First-principles data

Crystal, Symmetry, Case, Method, Result
Ca₂PF, Pmmn, 300 K, r2SCAN, intragrain lattice thermal conductivity along a for a grain size of 100 nm 5.3 W m⁻¹ K⁻¹; grain-interior phonon thermal conductivity parallel to b at 100 nm grain size 6.0 W m⁻¹ K⁻¹; lattice thermal conductivity along the c axis within a single 100 nm grain 3.9 W m⁻¹ K⁻¹
BaCa₂In₆O₁₂ (barium calcium indium oxide), P6̄, -, r2SCAN, heat capacity per unit mass at constant volume and 298 K 0.391 J/(g K)
ZnAl₄As₄Se, R3m, -, r2SCAN, average ħω_LO 41 meV
Cs4Ni3F10, Cmce, at 300 K, r²SCAN+U, lattice thermal conductivity along the a axis 1.2 W m⁻¹ K⁻¹; κL along b 0.70 W m⁻¹ K⁻¹; lattice thermal conductivity along [001] 1.1 W m⁻¹ K⁻¹